Simulation summary

ordered Ga₀.₂₅Al₀.₇₅N (space group R3m) (+2% (0001) biaxial strain, out-of-plane dimension fixed) was studied in DFT (r2SCAN), where its elastic strain energy equals 13.37 meV/atom and its ⟨σ∥⟩ (tension positive) equals 9.905 GPa. Y2CN2O2 (space group P-3m1) was studied in DFT (r2SCAN), where its ρ_calc equals 4.260 g/cc, its avg. NN distance rNN equals 1.797 Å, its lattice parameter a equals 3.708 Å, its c lattice constant equals 8.180 Å and its mean Y-site bond distance (CN = 7) equals 2.381 Å.